Simulation summary

1. CoFeTaHf (F-43m): r2SCAN occupation n_3d per Co atom 7.7, occupied Co 3d band centre relative to EF -2.65 eV
2. SrFeF5 (Cm): r²SCAN+U Fe–F nearest-neighbor distance 1.86 angstrom, Sr–F nearest-neighbor distance 2.40 angstrom
3. TlPt5As (P4/mmm): r2SCAN ε2 at 3 eV excluding the intraband (Drude) term 14, ε2 at 5 eV excluding the intraband (Drude) term 7.2
4. Pu4CdO12 (C2/m): r2SCAN Pu–O nearest-neighbor distance 1.84 angstrom, Cd–O nearest-neighbor distance 2.21 angstrom